Calculated properties

* Cr-Ru-Ir compound CrRu<sub>2</sub>Ir<sub>6</sub> (space group #12), biaxially strained by +1.6% in the (001) plane, cell otherwise fixed: r2SCAN mean nearest-neighbour (NN) spacing 2.646 Å, distance from ruthenium to the closest atom in its first coordination shell 2.616 Å, longest Ru bond length in the first coordination shell 2.750 Å
* Ba<sub>3</sub>In<sub>2</sub>As<sub>2</sub>P<sub>2</sub> (space group #8), biaxially strained by +1.5% in the (001) plane, cell otherwise fixed: HSE06 mean nearest-neighbour (NN) spacing 2.791 Å, distance from barium to the closest atom in its first coordination shell 3.116 Å, longest Ba bond length in the first coordination shell 3.822 Å